DFT results

Within PBE0-D3(BJ)/SMD//B3LYP-D4, the aqueous cleavage of the Si-N bond of Si(NH2)3-N(SiH3)2 (a cluster model of silicon nitride) by acetic acid (plus 3 explicit H2O, etchant conc. 1 M, proceeding associatively) (remark: this method missed its lab check; probably overstates the barrier, as another protonated group would leave first; ωB97M-V's Si-N barriers are far below those from measured etch rates) is found to have a Gibbs energy barrier at 25 °C (largest rise from the reactants or any minimum reached first) of 108.2 kJ/mol and a log10 of the Eyring rate per bond in s⁻¹ (25 °C, 1 mol/L of etchant) of -6.2.
the aqueous cleavage of the B-O bond of B(OH)2-OSi(OH)3 (a cluster model of borosilicate glass) by water (helped by H2PO4⁻) (3 further explicit waters, etchant at 1 mol/L, associative path) was studied in ωB97M-V/C-PCM//B3LYP-D4 (remark: this method missed its lab check), where its Gibbs energy barrier at 25 °C (largest rise from the reactants or any minimum reached first) equals 26.2 kJ/mol and its log10 of the Eyring rate per bond in s⁻¹ (25 °C, 1 mol/L of etchant) equals 8.2.
the aqueous-phase hydrolysis of the Ge-O linkage by water in the Ge(OH)₃-OGeH₃ cluster representing GeO₂ (+3 explicit H2O, pure H2O, associative, not the lowest path found) was studied in ωB97M-V/C-PCM//B3LYP-D4 (remark: this method missed its lab check), where its Gibbs energy barrier at 25 °C (largest rise from the reactants or any minimum reached first) equals 76.7 kJ/mol.
Within ωB97M-V/SMD//B3LYP-D4, the aqueous cleavage of the Si-N bond of Si(NH2)3-NHSi(OH)3 (a cluster model of silicon nitride) by water (helped by H3PO4) (3 further explicit waters, etchant at 1 mol/L, an alternative to the lowest path found, associative path) (remark: this method missed its lab check; ωB97M-V's Si-N barriers are far below those from measured etch rates) is found to have a Gibbs energy barrier at 25 °C (largest rise from the reactants or any minimum reached first) of 50.6 kJ/mol.
the aqueous cleavage of the Si-Cl bond of Si(SiH3)3-Cl (a cluster model of silicon after a halogen's etch) by F⁻ (no further explicit waters, etchant at 1 mol/L, direct path with no adduct) was studied in r²SCAN-D4/SMD//B3LYP-D4 (remark: this method missed its lab check; rough, as its top isn't a saddle; with so few waters the separated reactants lie too high, so the etchant seems too reactive), where its Gibbs energy barrier at 25 °C (largest rise from the reactants or any minimum reached first) equals 17.2 kJ/mol and its log10 of the Eyring rate per bond in s⁻¹ (25 °C, 1 mol/L of etchant) equals 9.8.
Within r²SCAN-D4/SMD//B3LYP-D4, the aqueous reaction of H₃PO₄ with BF₂-OSi(OH)₃ (a model cluster for borosilicate glass) that breaks the B–O bond (plus 3 explicit H2O, etchant conc. 1 M, proceeding associatively) (remark: this method missed its lab check; rough, as its top isn't a saddle) is found to have a Gibbs energy barrier at 25 °C (largest rise from the reactants or any minimum reached first) of 71.2 kJ/mol and a log10 of the Eyring rate per bond in s⁻¹ (25 °C, 1 mol/L of etchant) of 0.3.
Within LC-ωPBE-D3(BJ)/SMD//B3LYP-D4, the aqueous cleavage of the Si-Si bond of SiH3-SiH3 (a cluster model of silicon) by water (3 further explicit waters, in pure water, direct path with no adduct) (remark: this method missed its lab check) is found to have a Gibbs energy barrier at 25 °C (largest rise from the reactants or any minimum reached first) of 141.9 kJ/mol and a log10 of the Eyring rate per bond in s⁻¹ (25 °C, in pure water) of -12.1.
H₂PO₄⁻-mediated Sn–O bond scission in the SnO₂ model cluster Sn(OH)₃-OSn(OH)₃ in water (1 M etchant, 3 more waters treated explicitly, bond from the metal to the incoming group forms first) was studied in ωB97M-V/C-PCM//B3LYP-D4 (remark: this method missed its lab check; the metal has fewer neighbors than in many solids, so may react far more easily than its film; the metal may hold too few waters; ωB97M-V's barriers on metals are below measured ones; forms with a further bridge, which can be much lower, were left out), where its Gibbs energy barrier at 25 °C (largest rise from the reactants or any minimum reached first) equals 38.0 kJ/mol and its log10 of the Eyring rate per bond in s⁻¹ (25 °C, 1 mol/L of etchant) equals 6.1.
Within r²SCAN-D4/SMD//B3LYP-D4, the aqueous cleavage of the Ge-H bond of GeH3-H by water (3 further explicit waters, in pure water, direct path with no adduct) (remark: this method missed its lab check; ωB97M-V's barriers for Ge and SiGe are far above those from measured etch rates) is found to have a Gibbs energy barrier at 25 °C (largest rise from the reactants or any minimum reached first) of 165.5 kJ/mol and a log10 of the Eyring rate per bond in s⁻¹ (25 °C, in pure water) of -16.2.
the aqueous In(OH)₂(H₂O)-OIn(OH)₂(H₂O) + H₂O₂ reaction (In–O cleaved, etchant O–O bond preserved, In₂O₃ cluster model) (1 M etchant, 3 more waters treated explicitly, bond from the metal to the incoming group forms first) was studied in r²SCAN-D4/SMD//B3LYP-D4 (remark: this method missed its lab check; the metal has fewer neighbors than in many solids, so may react far more easily than its film; the metal may hold too few waters; ωB97M-V's barriers on metals are below measured ones; forms with a further bridge, which can be much lower, were left out), where its Gibbs energy barrier at 25 °C (largest rise from the reactants or any minimum reached first) equals 39.5 kJ/mol and its log10 of the Eyring rate per bond in s⁻¹ (25 °C, 1 mol/L of etchant) equals 5.9.
the aqueous hydrolysis of [B(OH)F₂-F]⁻ at its B–F bond with the help of HF (3 additional explicit water molecules, 1 M etchant, direct pathway without an adduct, not the lowest path found) was studied in LC-ωPBE-D3(BJ)/SMD//B3LYP-D4 (remark: this method missed its lab check), where its Gibbs energy barrier at 25 °C (largest rise from the reactants or any minimum reached first) equals 100.2 kJ/mol.
the aqueous cleavage of the Si-O bond of Si(CH3)(OH)2-OH (a cluster model of a low-k organosilicate) by HF2⁻ (3 further explicit waters, etchant at 1 mol/L, associative path) was studied in ωB97M-V/SMD//B3LYP-D4 (remark: this method missed its lab check), where its Gibbs energy barrier at 25 °C (largest rise from the reactants or any minimum reached first) equals 63.6 kJ/mol, its log10 of the Eyring rate per bond in s⁻¹ (25 °C, 1 mol/L of etchant) equals 1.7 and its log10 of the second-order Eyring rate constant per bond in L mol⁻¹ s⁻¹ (25 °C, dilute limit) equals 1.7.